Task: estimate the r2SCAN+rVV10 result for the reaction benzaldehyde → C7H5O* + H* (by C-H scission, with the H going to the surface's N) on clean (100) surface of TiN (surface cell area 1.16 nm²) (remark: this method missed its lab check on barriers).
Answer: activation barrier (from the adsorbed state) 2.15 eV and transition-state energy (relative to the separated reactants) -0.20 eV

Task: estimate the ωB97M-V//r2SCAN+rVV10 result for the reaction Si2H6(g) + H* → Si2H5* + H2(g) (exchange with a surface group; the molecule's Si atom gives one of its own H atoms to the leaving group, and takes the surface's) at a surface Ge atom next to Ge on H-passivated Si(001)-(2×1) (2.36 nm² supercell) (remark: not checked against measurements).
Answer: activation barrier (from the adsorbed state) 2.34 eV, transition-state energy (relative to the separated reactants) 1.84 eV, reverse barrier (from the adsorbed products) 2.36 eV and overall barrier (largest rise from any state to a later one, desorption included) 2.34 eV